First-principles data

- TiPt2S2Se4 [P-3m1], neutral Se vacancy (site 2 of 2), 36-atom cell: r2SCAN+D3(BJ) avg. 1NN radial relaxation around the defect (+ outward, − inward) 0.018 Å, largest displacement magnitude among host-lattice atoms 0.062 Å
- La2Au3ZnGa4 [P-4m2], neutral Au vacancy (4-fold site), 30-atom cell: DFT (r2SCAN) avg. 1NN radial relaxation around the defect (+ outward, − inward) -0.070 Å, largest displacement magnitude among host-lattice atoms 0.138 Å
- Mg2CdZn4O7 [R3m], neutral O vacancy (site 2 of 7), 42-atom cell: hybrid DFT (HSE06) avg. 1NN radial relaxation around the defect (+ outward, − inward) -0.143 Å, largest displacement magnitude among host-lattice atoms 0.238 Å
- Al6PAs5 [P-4m2], neutral As-on-Al antisite (site 2 of 3), 48-atom cell: DFT (PBEsol) avg. 1NN radial relaxation around the defect (+ outward, − inward) 0.130 Å, largest displacement magnitude among host-lattice atoms 0.133 Å
- VMn₂Se₃ [Pm], neutral point defect Va(Se) (next to 3 Mn and 1 V), 24-atom cell: rVV10 avg. 1NN radial relaxation around the defect (+ outward, − inward) -0.132 Å, largest displacement magnitude among host-lattice atoms 0.369 Å
- Sn₄SiGe₅ [Cm], neutral point defect Si(Ge) (site 5 of 5), 30-atom cell: DFT (r2SCAN) avg. 1NN radial relaxation around the defect (+ outward, − inward) -0.039 Å, largest displacement magnitude among host-lattice atoms 0.040 Å
- CsAuCdSe₂ [C2/m], neutral point defect Au(Cd), 30-atom cell: DFT (r2SCAN) avg. 1NN radial relaxation around the defect (+ outward, − inward) -0.038 Å, largest displacement magnitude among host-lattice atoms 0.146 Å
- ScZnIn [P6₃mc], neutral point defect v(Sc), 36-atom cell: DFT (r2SCAN) avg. 1NN radial relaxation around the defect (+ outward, − inward) -0.033 Å, largest displacement magnitude among host-lattice atoms 0.132 Å